DFT results

We ran DFT (r2SCAN) on a Zn atom (bonded to 4 O; 2.85 Å from the defect) at an O vacancy holding one H (charge -1; as H on metal; the missing O was bonded to 1 In and 3 Zn; nearest metals Zn at 1.7 Å, In at 1.8 Å, Zn at 2.2 Å, Zn at 2.5 Å and Zn at 3.5 Å) in non-crystalline In–Ga–Zn oxide with [In]:[Ga]:[Zn] = 1:1:2 (remark: such values missed their lab check; a learned potential made the glass; it may ionize in a larger cell; metals trap two of the electrons, and in HSE06 such forms are almost never as stable as charge +1) and found that its C_Q(⁶⁷Zn) is 26.3 MHz and its electric-field-gradient (EFG) asymmetry η is 0.72.